## monoclinic Ag$_2$P$_2$Se$_7$ [C2/m, No. 12]
r2SCAN meta-GGA results
average first-shell bond length around the Se site: 2.253 Å

## SrCaLa2Ag2Se6 [Pm]
HSE06 hybrid DFT results
average first-shell bond length around the Se site: 2.917 Å

## monoclinic Bi$_7$SbSe$_{12}$ [Pm, No. 6]
r²SCAN+D3(BJ) results
average first-shell bond length around the Se site: 2.921 Å

## monoclinic Cr$_3$AgSe$_8$ [C2/m, No. 12]
DFT (PBEsol) results
average first-shell bond length around the Se site: 2.219 Å

## SrAuSe2 [C2/m]
r2SCAN meta-GGA results
remark: doubtful: the cells may differ in a second way, such as a distortion that only some of them made, so their differences needn't come from the stated change
average first-shell bond length around the Se site: 2.465 Å

## C4H6Se4 [P21/c]
r²SCAN+D3(BJ) results
average first-shell bond length around the Se site: 1.889 Å

## monoclinic HfSi$_3$Se$_8$ [C2/m, No. 12]
r2SCAN meta-GGA results
remark: doubtful: the result may have an error that comes from the set-up or the analysis
average first-shell bond length around the Se site: 2.500 Å

## MgGeAl2In2Se8 [Cm]
r2SCAN meta-GGA results
average first-shell bond length around the Se site: 2.655 Å

## monoclinic CaBiSe$_2$Br [C2/m, No. 12]
r2SCAN meta-GGA results
average first-shell bond length around the Se site: 2.947 Å